At the HSE06 + one-dimensional multiphonon theory level, a cadmium atom occupying a silicon lattice site in 4H-silicon carbide (space group P63mc, No. 186) (on the hexagonal site of Si, net spin 2 μB at charge 0 and 1 μB at charge -1) (remark: the carrier changes its orbital on the way; from an extrapolated curve; other routes probably dominate; such values missed their lab check badly, and real capture can be far faster) shows a direct multiphonon capture cross-section at 300 K (hole capture at charge -1) of 3.3e-16 cm², a direct multiphonon capture cross-section at 150 K (hole capture at charge -1) of 4.1e-16 cm², a direct multiphonon capture cross-section at 450 K (hole capture at charge -1) of 4.2e-16 cm², a direct multiphonon capture coefficient at 300 K (hole capture at charge -1) of 3e-09 cm³/s and an activation energy of the capture cross-section near 300 K (hole capture at charge -1) of 0.01 eV.
According to PBEsol, diffusion of the Si self-interstitial along the (110) twin boundary in MnP-type NiSi (remark: not checked against measurements; the defect's lowest form includes an antisite, and might come apart) has a migration barrier (along [001]) of 1.35 eV.
According to rev-vdW-DF2, the cyclo[CH2CH2CH2CH2CH] surface species on molybdenum (110) has a net Bader charge on the adsorbate of -0.48 e, a work function change on adsorption (one adsorbate per 1.12 nm²) of -0.90 eV and a highest harmonic wavenumber of the adsorbate of 2999 cm-1.
According to transition-state theory on r2SCAN+rVV10, the reaction O-H* + MoCl5 → O-MoCl4* + HCl at a full inhibitor layer of dichlorodimethylsilane (bound by SiMe2Cl2 + H* → SiC2H6Cl* + HCl; 2.8 per nm²), less one molecule per cell, on amorphous SiO2 with 4.1 OH per nm² (1.45 nm² cell, gas at 10 Pa) (remark: not checked against measurements; one patch of a glass that a learned potential made; the slab has a lower form; with estimated vibrations) has a log10 of the rate constant of desorption of the gaseous product in s⁻¹ (400 °C) of 12.9 and a log10 of the reaction probability per collision (400 °C) of -6.9.
At the r2SCAN level, Cl occupying Si sites at the coincidence-lattice interface of tetragonal WSi2(110) against Ti-terminated TiN(111) (substituting on the most open Si site, one solute atom per 0.71 nm², matched at 4:9 surface cells, rotated by 0.2°, TiN strained by 1.2% and 0.4%) (remark: not checked against measurements; an idealized interface, with no sites tried inside the TiN) shows a segregation energy from a substitutional site in bulk WSi2 (negative if bound) of -1.36 eV.
According to r2SCAN, Sb on N's site in β-Si3N4 (space group P63/m) (on the N site with 3 Si neighbours at a mean 1.74 Å, net spin 0 μB at charge 0 and 1 μB at charge -1) (remark: it has rearranged away from the named sites; one charge is never the lowest (negative U); the carrier changes its orbital on the way; such barriers missed their lab check, and real ones can be far lower) has a Marcus capture barrier (electron capture at charge 0) of 0.07 eV and a Marcus capture barrier (hole capture at charge -1) of 1.55 eV.
According to r2SCAN+rVV10, the reaction N-H* + SiMe3(NMe2) → N-SiMe3* + HNMe2 (first ligand exchange) on NH2- and H-covered GaN(10-10), each outermost Ga bearing one NH2 and each outermost N one H (0.99 nm² cell) has a zero-point correction to the activation barrier (from the adsorbed state) of -0.11 eV, a zero-point correction to the transition-state energy (relative to the separated reactants) of -0.10 eV, a zero-point correction to the adsorption energy before reaction of 0.01 eV and a zero-point correction to the reaction energy (from the separated reactants to the separated products) of 0.03 eV.
According to ωB97M-V//ωB97X-D3(BJ), the gas-phase dissociative electron attachment e⁻ + NbF4(NHMe) → NbF3(NHMe) + F⁻ (remark: not checked against measurements) has a thermochemical threshold energy at 0 K of 2.00 eV.
At the r2SCAN+rVV10 level, Hf(NEtMe)4 adsorbed on bare Cu(111) (coverage 0.67 per nm², intact) shows a shortest bond from adsorbate Hf to surface Cu of 3.06 Å, a shortest bond from adsorbate N to surface Cu of 2.18 Å, a largest change in Hf-N bond length on adsorption of 0.096 Å, a largest change in C-N bond length on adsorption of 0.025 Å and a largest change in C-H bond length on adsorption of -0.010 Å.
At the a collision-limit estimate on r2SCAN-D4//PBE0-D3(BJ) level, the gas-phase reaction SnH3(SiMe3) → SnH3 + SiMe3 (remark: not checked against measurements) shows a log10 of an upper bound on the high-pressure rate constant in s⁻¹ (200 °C) of -11.0, a log10 of an upper bound on the high-pressure rate constant in s⁻¹ (300 °C) of -5.9 and a log10 of an upper bound on the high-pressure rate constant in s⁻¹ (400 °C) of -2.3.
At the ωB97M-V/SMD//B3LYP-D4 level, the aqueous oxidation of the Ge-Si bond of GeH2(SiH3)-SiH3 (a cluster model of SiGe) by H2O2 with HF (3 further explicit waters, etchant at 1 mol/L, its parts already together, one-step oxidation) (remark: this method missed its lab check; ωB97M-V's barriers for Ge and SiGe are far above those from measured etch rates) shows a gas-phase electronic part of the Gibbs energy barrier at 25 °C of 74.5 kJ/mol, a continuum solvation part of the Gibbs energy barrier at 25 °C of -5.3 kJ/mol, a zero-point part of the Gibbs energy barrier at 25 °C of -0.3 kJ/mol, a thermal enthalpy part of the Gibbs energy barrier at 25 °C of 0.4 kJ/mol and an entropic (-TΔS) part of the Gibbs energy barrier at 25 °C of 49.1 kJ/mol.
According to scalar-relativistic r2SCAN, a neutral He atom interacting with a neutral Ba atom in vacuum (lowest electronic state found, positive if the Ba end is positive) has a dipole moment (1.4 Å apart) of 1.98 D, a dipole moment (1.5 Å apart) of 1.40 D, a dipole moment (1.6 Å apart) of 0.82 D, a dipole moment (1.8 Å apart) of -0.22 D, a dipole moment (2 Å apart) of -0.99 D and a dipole moment (2.2 Å apart) of -1.48 D.